Computed values

We ran r2SCAN on a Zn atom (bonded to 4 O; 3.95 Å from the defect) at an O vacancy (charge +2; the missing O was bonded to 1 Ga and 3 Zn; nearest metals Ga at 2.3 Å, Zn at 2.6 Å, Zn at 3.1 Å, Zn at 3.5 Å and Ga at 3.6 Å) in underdense amorphous InGaZnO₄ of density 5.53 g/cm³ (remark: not checked against measurements; a learned potential made the glass; without the cell's charged background, about 0.2 eV higher per unit of positive charge; with the core hole its sign may differ) and found that its Zn 1s binding energy shift without final-state effects, relative to the Zn average in the defect-free film is 0.43 eV and its ΔEB(Zn 1s, initial state) with respect to the same site in the defect-free cell is -0.01 eV. When a Zn atom (bonded to 4 O; 3.96 Å from the defect) at interstitial H (charge +1; as a hydroxyl; nearest metals Ga at 2.4 Å, Zn at 2.5 Å, Zn at 2.6 Å, Zn at 2.8 Å and Ga at 2.9 Å) in amorphous oxide with a metal composition of In:Ga:Zn = 1:1:2 is calculated with r2SCAN (remark: not checked against measurements; a learned potential made the glass; without the cell's charged background, about 0.2 eV higher per unit of positive charge; with the core hole its sign may differ), the Zn 1s binding energy shift without final-state effects, relative to the Zn average in the defect-free film is 0.16 eV and the ΔEB(Zn 1s, initial state) with respect to the same site in the defect-free cell is -0.03 eV. We ran r2SCAN on a Zn atom (bonded to 3 O; to 4 O without the defect; 1.61 Å from the defect) at an O vacancy (charge 0; the missing O was bonded to 1 In and 3 Zn; nearest metals Zn at 1.6 Å, Zn at 1.8 Å, In at 1.9 Å, Zn at 3.1 Å and Zn at 3.2 Å) in amorphous ternary oxide containing indium and zinc in a mole ratio of 1 to 3 (remark: not checked against measurements; a learned potential made the glass; it may ionize in a larger cell; with the core hole its sign may differ) and found that its Zn 1s binding energy shift without final-state effects, relative to the Zn average in the defect-free film is 1.00 eV and its ΔEB(Zn 1s, initial state) with respect to the same site in the defect-free cell is 0.72 eV. We ran r2SCAN on a Zn atom (bonded to 4 O; 3.76 Å from the defect) at an O vacancy holding two H (charge +2; as one H on metal and a hydroxyl; the missing O was bonded to 4 Zn; nearest metals Zn at 2.0 Å, Zn at 2.3 Å, Zn at 2.3 Å, Zn at 2.3 Å and Zn at 3.5 Å) in amorphous oxide with a metal composition of In:Ga:Zn = 1:1:4 (remark: not checked against measurements; a learned potential made the glass; without the cell's charged background, about 0.2 eV higher per unit of positive charge; with the core hole its sign may differ) and found that its Zn 1s binding energy shift without final-state effects, relative to the Zn average in the defect-free film is 0.15 eV and its ΔEB(Zn 1s, initial state) with respect to the same site in the defect-free cell is -0.02 eV.